First-principles data

At the MACE-MPA-0 (machine-learned potential) level, rhombohedral ZnGdPO [R$\bar{3}$m, rhombohedral] (+0.5% strain applied along the [1$\bar{1}$00] axis) shows a volume of 17.2 Å³ per atom.

According to DFT-LDA, monoclinic Al$_2$GaInSbAs$_3$ [Pm, monoclinic] (under 1 GPa pressure) has a volume of 24.6 Å³ per atom.

According to DFT (PBEsol), rhombohedral nickel hafnium titanium oxide Ni$_2$HfTiO$_6$ [R3, rhombohedral] ((0001) plane strained biaxially by +1.6%) has a volume of 10.6 Å³ per atom.

At the DFT (PBE) level, cubic Si$_4$Ge$_3$C [P$\bar{4}$3m, cubic] (+1% strain applied along the [111] axis) shows a volume of 18.6 Å³ per atom.